We ran PET-OMat-S (machine-learned potential) on hexagonal CoZn (space group P63/mmc, hexagonal) and found that its bulk modulus is 138 GPa. We ran SevenNet-l3i5 (machine-learned potential) on cubic selenium (space group Pm-3m, cubic) and found that its bulk modulus is 77 GPa. In the lab, Se (P3121) shows a bulk modulus of 8.3 GPa (298 K). We ran SevenNet-0 (machine-learned potential) on monoclinic SnSiO4 (space group P21, monoclinic) and found that its bulk modulus is 29 GPa. We ran MACE-MPA-0 (machine-learned potential) on rhombohedral Mg6TeSeO12 (space group R-3, rhombohedral) and found that its bulk modulus is 131 GPa. We ran PET-OMat-S (machine-learned potential) on HfTiV2O8 (space group Immm) and found that its bulk modulus is 213 GPa. We ran SevenNet-0 (machine-learned potential) on monoclinic Pt3CoSi4 (space group P21/m, monoclinic) and found that its bulk modulus is 168 GPa. We ran PET-OMAD-S (machine-learned potential) on NbMoN2 (space group P-6m2) and found that its bulk modulus is 319 GPa. We ran PET-MAD-S 1.6 (machine-learned potential) on YScN2 (space group P4/mmm) and found that its bulk modulus is 162 GPa. When rhombohedral Fe2ScIn3S8 (space group R-3m, rhombohedral) is calculated with MACE-MPA-0 (machine-learned potential), the bulk modulus is 75 GPa. We ran MACE-MPA-0 (machine-learned potential) on Ge2Si2N4SO (space group Cm) and found that its bulk modulus is 122 GPa. When Mn9Cu3CN2 (space group P-3m1) is calculated with PET-OMat-S (machine-learned potential), the bulk modulus is 62 GPa. When monoclinic Cu2AlInW4O16 (space group C2, monoclinic) is calculated with PET-MAD-S 1.6 (machine-learned potential), the bulk modulus is 129 GPa. When rhombohedral ZnSnBr6 (space group R3, rhombohedral) is calculated with PBE+D3(BJ), the bulk modulus is 15 GPa. We ran PET-OMat-S (machine-learned potential) on monoclinic GaAlAsSb (space group Pm, monoclinic) and found that its bulk modulus is 54 GPa. When rhombohedral MgZnSiGeO6 (space group R3, rhombohedral) is calculated with MACE-MPA-0 (machine-learned potential), the bulk modulus is 172 GPa. When W2P3N (space group Cm) is calculated with DFT-r2SCAN, the bulk modulus is 196 GPa. We ran MACE-MPA-0 (machine-learned potential) on orthorhombic IrRhO4 (space group Cmmm, orthorhombic) and found that its bulk modulus is 219 GPa. We ran PET-OMat-S (machine-learned potential) on tetragonal AlGaAs2 (space group P4/mmm, tetragonal) and found that its bulk modulus is 76 GPa. We ran DFT-PBEsol on TaNbW2Si8 (space group P-1) and found that its bulk modulus is 209 GPa. We ran MACE-MPA-0+D3(BJ) (machine-learned potential) on monoclinic ScGaO3 (space group C2/m, monoclinic) and found that its bulk modulus is 154 GPa. We ran SevenNet-l3i5 (machine-learned potential) on cubic CoCuAl (space group F-43m, cubic) and found that its bulk modulus is 137 GPa. We ran GFN1-xTB (tight binding) on monoclinic In3Al2AsP4 (space group Cm, monoclinic) and found that its bulk modulus is 66 GPa. When rhombohedral CdInAlO4 (space group R3m, rhombohedral) is calculated with SevenNet-0+D3(BJ) (machine-learned potential), the bulk modulus is 154 GPa. When monoclinic Mo6CoNiB6 (space group C2/m, monoclinic) is calculated with MACE-MPA-0 (machine-learned potential), the bulk modulus is 363 GPa.